* Sr3Ga3TaSi2O14 in P321: r2SCANh (remark: without LO-TO splitting) maximum zone-center phonon frequency (no LO-TO splitting) 1011 cm^-1
* ScCr(BO3)2 in R-3: r²SCAN (remark: without LO-TO splitting) maximum zone-center phonon frequency (no LO-TO splitting) 1246 cm^-1